Computed values

Q: What does SevenNet-l3i5 (machine-learned potential) give for AuScC$_2$ (Amm2) (remark: doubtful: it relaxed to a cell whose proportions differ from the given one's by over 8%)?
A: The formation energy is 0.17 eV/atom.

Task: estimate the MACE-MPA-0 (machine-learned potential) result for IrRbS$_2$ (R$\bar{3}$m).
Answer: formation energy -0.40 eV/atom

Q: What does r2SCAN give for RuMoNb$_2$ (Fm$\bar{3}$m)?
A: The formation energy is -0.29 eV/atom.

Q: What does LDA give for ZnSr$_3$O (Pm$\bar{3}$m)?
A: The formation energy is -1.22 eV/atom.

Q: What does RPA@r2SCAN give for SnIn$_2$MgN$_4$ (I$\bar{4}$2m)?
A: The formation energy is -0.25 eV/atom.

Task: estimate the SevenNet-l3i5 (machine-learned potential) result for Mg2CuPt3Zn6 (Imm2).
Answer: formation energy -0.45 eV/atom

Q: What does HSE06 give for ordered AlP$_{0.4}$As$_{0.2}$Sb$_{0.4}$ (R3m)?
A: The formation energy is -0.46 eV/atom.

Q: What does r2SCAN give for Co$_2$RhTi$_3$ (P4/mmm) (remark: doubtful)?
A: The formation energy is -0.56 eV/atom.